Simulation summary

1. ordered VS0.25Se0.25Te1.5 (P3m1): PET-OMat-S (machine-learned potential) (remark: doubtful: it includes the strain energy of another functional's geometry) E_form -0.41 eV atom⁻¹
2. K4SbNbO6 (P3): r²SCAN E_form -2.00 eV atom⁻¹
3. RuIr (P4/mmm): optB88-vdW (remark: doubtful: it includes the strain energy of another functional's geometry) E_form -0.03 eV atom⁻¹
4. VCo2 (P-3m1): MACE-MPA-0 (machine-learned potential) E_form 0.07 eV atom⁻¹